Task: estimate the r2SCAN result for Hg substituting for Al (next to 12 Al) in AgCu2Al4 in R-3m (1 in 16).
Answer: substitution energy 0.9 eV

Q: What does r2SCAN give for Sb substituting for Te (site 2 of 5) in Pb5Cd2Se2Te5 in Cm (1 in 15) (remark: doubtful: it includes the strain energy of another functional's geometry)?
A: The substitution energy is 1.4 eV.

Q: What does r2SCAN give for a Zn-for-Ni substitution (ZnNi) in tetragonal platinum nickel phosphide (Pt5NiP) in P4/mmm (sublattice concentration 1/4) (remark: doubtful)?
A: The substitution energy is -2.3 eV.

Q: What does rVV10 give for Bi substituting for Se (next to 3 Mo) in NbMoS3Se in Cm (1 in 6)?
A: The substitution energy is 1.8 eV.

Task: estimate the rVV10 result for a Hf-for-Bi substitution (HfBi) (site 1 of 3) in monoclinic bismuth indium selenide (Bi3InSe6) in Cm (sublattice concentration 1/9) (remark: doubtful).
Answer: substitution energy -1.9 eV

Task: estimate the vdW-DF-cx result for an Y-for-La substitution (YLa) (site 3 of 4) in tetragonal La-In-Al compound La9InAl2 in P4/mmm (sublattice concentration 1/18) (remark: doubtful: it includes the strain energy of another functional's geometry).
Answer: substitution energy 0.1 eV

Q: What does r2SCAN+SOC give for an As-for-Se substitution (AsSe) (site 3 of 3) in triclinic ordered NbWS2.5Se1.5 in P1 (sublattice concentration 1/6) (remark: doubtful: it includes the strain energy of another functional's geometry)?
A: The substitution energy is 1.5 eV.

Q: What does r2SCAN give for In substituting for Ge (site 2 of 2) in Zn3Ga2Ge3N8 in Cmm2 (1 in 6)?
A: The substitution energy is 1.3 eV.